Calculated properties

Calculations on a Zr atom (bonded to 1 H at 1.81 Å and 5 O at 2.06 to 2.31 Å; bonded to the added H; 1.0 Å into the amorphous ZrO2 from the interface) at interstitial H (charge -1; 0.4 Å into the amorphous SiO2 from the interface) in a stack of amorphous SiO2 capped with amorphous ZrO2 with HSE06 hybrid DFT (remark: one small model of the interface; includes a wider rearrangement of the stack) yield a ground-state intrinsic atomic orbital charge q_IAO of Zr of 1.48 e.